When In₃SbTe₂ (space group Immm) is calculated with r2SCAN, the cell volume per atom is 29.4 A^3/atom.

We ran Stillinger-Weber (force field) on Hg₄CdSe₃Te₂ (space group Imm2) and found that its cell volume per atom is 30.3 A^3/atom.

We ran r2SCAN on Ag₂TeI₄ (space group I4/m) (+0.8% equibiaxial strain in (100)) (remark: without LO-TO splitting) and found that its highest-frequency Γ mode without LO–TO splitting is 133 cm-1.

We ran LDA on LaNi2As2 (space group I4/mmm) and found that its cell volume per atom is 16.4 A^3/atom.

When VMoS₂Se₂ (space group P3m1) is calculated with rVV10, the cell volume per atom is 19.6 A^3/atom.

We ran N12 on SnGePAs (space group R3m) and found that its cell volume per atom is 24.1 A^3/atom.

When ZnCdMgTe₃ (space group R3m) is calculated with GW (G0W0 from r2SCAN), the calculated Eg^dir is 2.231 eV.

We ran AM05 on Pt₂RuV (space group P4/mmm) and found that its DOS within ~0.4 eV of EF is 1.023 states/eV per atom, its spin polarisation near the Fermi level is 18.30 % and its largest on-site spin moment is 0.382 μB.

When Li₃PSe₄ (space group Pmn2₁) (under 3 GPa) is calculated with PBEsol, the lowest ω_opt(Γ) (< 0 if imaginary) is 18.14 cm-1, the relative permittivity εr (electronic contribution, averaged over directions) is 5.680 and the orientationally averaged refractive index in the long-wavelength limit is 2.383.

When CsK2TlCl4 (space group P2/m) is calculated with OFR2, the CBM effective mass is 0.70 m_e.

We ran r2SCAN on Bi₃Sn₂Au (space group Cc) and found that its avg. distance from Au to its 4 NNs is 2.778 angstrom.

When PdPtHf₄ (space group P4/mmm) is calculated with rev-vdW-DF2, the ΔHf is -0.67 eV/atom.